{"compound": "Ir(111)-(2×2)-O (θ = 1/4, fcc sites)", "system": "O atom (bonded to H and C, and to Ir of the surface; donating an H bond to O) of intact adsorbed iPrOH, coverage 0.98 per nm²", "method": "r2SCAN ΔSCF on r2SCAN+rVV10 geometries", "O 1s binding energy (referenced to the Fermi level, calibrated to one measured line) [eV]": 532.68}
{"compound": "amorphous Al2O3 with 7.2 F per nm²", "system": "O atom (bonded to H and C, and to Al of the surface) of intact adsorbed iPrOH, coverage 0.90 per nm²", "method": "HSE06 ΔSCF on r2SCAN+rVV10 geometries", "remark": "its lab check passed, but had no case like this; one small patch, and a learned potential made the glass; the surface is metastable, as it has a lower form", "O 1s BE (vs. E_vac of the adsorbate-free surface, one-point calibration to experiment) [eV]": 540.79, "ΔEB(O 1s) relative to the substrate line [eV]": 3.08}
{"compound": "dehydrated amorphous SiO2 with strained, exposed Si sites and 1.4 free OH/nm²", "system": "surface O atom (bonded to H and Si, and to Al of the adsorbate; 0.4 Å below the adsorbate-free surface's top heavy atom) beside intact adsorbed AlMe2(OiPr), coverage 0.69 per nm²", "method": "r2SCAN ΔSCF on r2SCAN+rVV10 geometries", "remark": "its lab check passed, but had no case like this; one small patch, and a learned potential made the glass; the surface is metastable, as it has a lower form; at best metastable, as a reacted form is lower", "O 1s BE (vs. E_vac of the adsorbate-free surface, one-point calibration to experiment) [eV]": 540.34, "ΔEB(O 1s) relative to the substrate line [eV]": 2.17, "initial-state term of ΔEB(O 1s) relative to the substrate line [eV]": 1.76, "O 1s core-level shift from the substrate line (final-state part only) [eV]": 0.41}
{"compound": "bare (110)-oriented molybdenum surface", "system": "O atom (in ClMoO; bonded to Mo, and to 3 Mo of the surface) of reacted MoOCl4 (split into ClMoO (on Mo) and 3 × Cl (on Mo)), coverage 0.89 per nm²", "method": "PBEsol ΔSCF on r2SCAN+rVV10 geometries", "remark": "its lab check passed, but had no case like this; other products may be lower", "O 1s binding energy (referenced to the Fermi level, calibrated to one measured line) [eV]": 531.09}